According to DFT-PBE, Pb4HfO6 in R-3c has a volume of 17.0 Å³/atom.
According to rev-vdW-DF2, SnSi3 in Pm has a volume of 23.7 Å³/atom.